Calculated properties

Q: What does LDA give for Hf2TiVO8 [Imm2, no. 44] (remark: doubtful: it includes the strain energy of another functional's geometry)?
A: The mixing energy relative to HfVO4 and HfTiO4 in the I41md structure is 20.49 meV/atom.